Compound, System, Method, Remark, Oxygen-17 quadrupolar coupling C_Q [MHz]
low-density amorphous structure of InGaZnO4 at 5.53 grams per cubic centimetre, "O atom (bonded to 2 Ga and 1 Zn; 2.94 Å from the defect) at an O vacancy holding one H (charge +1; as H on metal; the missing O was bonded to 1 In and 2 Ga; nearest metals Ga at 1.8 Å, Ga at 1.8 Å, In at 2.2 Å, Zn at 3.4 Å and In at 3.4 Å)", LAK on r2SCAN geometries, such values missed their lab check; a learned potential made the glass, 4.92